| Crystal | System | Functional | Remark | Result |
|---|---|---|---|---|
| the reaction cyclo[CH(O)CHCHCHCH]* → (Cp)* + O* on Rh(100) | - | harmonic transition-state theory on optB88-vdW//rev-vdW-DF2 | the same calculation in rev-vdW-DF2 missed its lab check on barriers | decadic logarithm of the forward rate coefficient in s⁻¹ at 200 °C 6.5; decadic logarithm of the forward rate coefficient in s⁻¹ at 300 °C 7.7; decadic logarithm of the forward rate coefficient in s⁻¹ at 400 °C 8.6; log10 of the reverse rate constant in s⁻¹ at 300 °C, per site at unit coverages -1.0 |
| the reaction CH3OH* → CH2OH* + H* on Ir(111) precovered with 1.9 (Cp) per nm² | 1.61 nm² cell | harmonic transition-state theory on rev-vdW-DF2 | this method missed its lab check on clean surfaces' barriers; the layer has a lower arrangement that the search missed | decadic logarithm of the forward rate coefficient in s⁻¹ at 200 °C 4.9; decadic logarithm of the forward rate coefficient in s⁻¹ at 300 °C 6.1; decadic logarithm of the forward rate coefficient in s⁻¹ at 400 °C 6.9; log10 of the reverse rate constant in s⁻¹ at 300 °C, per site at unit coverages 5.2 |
| the reaction Ru(dmpd)2* → Ru(dmpd)* + dmpd* on Ru(0001) | dmpd: 2,4-dimethylpentadienyl | harmonic transition-state theory on rev-vdW-DF2 | this method missed its lab check on barriers; the path may rise further; only an estimate, as no saddle converged | decadic logarithm of the forward rate coefficient in s⁻¹ at 200 °C 9.8; decadic logarithm of the forward rate coefficient in s⁻¹ at 300 °C 10.3; decadic logarithm of the forward rate coefficient in s⁻¹ at 400 °C 10.5; log10 of the reverse rate constant in s⁻¹ at 300 °C, per site at unit coverages -16.9; log10 of the reaction probability per gas-surface collision at 300 °C 0.0 |